Computed values

Q: What does r²SCAN give for ordered Sn$_{0.5}$GeSi$_{1.5}$N$_4$ (space group Pm, #6) (at 15 gigapascals)?
A: The lattice constant a is 7.524 Å, the lattice constant b is 2.981 Å, the lattice constant c is 7.715 Å, the density is 4.968 g/cm³, the mean distance to the nearest neighbour is 1.748 Å and the shortest distance from Si to its first shell of neighbours is 1.703 Å.

Task: estimate the PET-OMat-S (machine-learned potential) result for α-Ge$_3$N$_4$ ((0001) plane strained biaxially by +1%, remaining dimensions unchanged).
Answer: energy relative to the unstrained cell 3.016 meV/atom and mean in-plane stress, positive in tension 3.711 GPa

Task: estimate the revPBE result for B2 NiAl (space group Pm$\bar{3}$m, #221) (-0.5% biaxial strain parallel to (001)).
Answer: computed band gap 0.00 eV
When unstrained NiAl (CsCl structure, Pm-3m) is measured, the band gap is 0 eV (metallic, no gap).

Task: estimate the r2SCAN+rVV10 result for Sn2SSeTe2 (space group P3m1).
Answer: density 5.924 g/cm³, mean distance to the nearest neighbour 2.822 Å, lattice constant a 3.924 Å, lattice constant c 12.69 Å and mean distance from the Sn site to its 6 nearest neighbours 2.990 Å

Q: What does optB88-vdW give for Nb$_6$CN$_5$ (space group C2/m, #12) (remark: doubtful: the cells may differ in a second way, such as a distortion that only some of them made, so their differences needn't come from the stated change)?
A: The density of states within about 0.4 eV of the Fermi level is 0.387 states/eV per atom.

Q: What does GGA-PBE give for intermetallic NiAu (space group R$\bar{3}$m, #166) (-3% biaxial strain parallel to (0001))?
A: The lattice constant a is 2.725 Å, the lattice constant c is 13.23 Å, the density is 14.97 g/cm³, the mean distance to the nearest neighbour is 2.708 Å, the shortest distance from Ni to its first shell of neighbours is 2.708 Å and the longest distance from Ni to its first shell of neighbours is 2.725 Å.

Q: What does GGA-PBEsol give for ordered Zr$_{0.5}$Ti$_{0.5}$O$_2$ (space group Cm, #8) ([010] axis strained uniaxially by -1.6%) (remark: doubtful)?
A: The mean electron effective mass is 3.79 m_e.

Q: What does SCAN give for the strontium magnesium arsenide SrMg$_2$As$_2$ (space group P$\bar{3}$m1, #164) (at the lattice parameters of CaMg$_2$As$_2$)?
A: The computed smallest direct gap is 2.510 eV.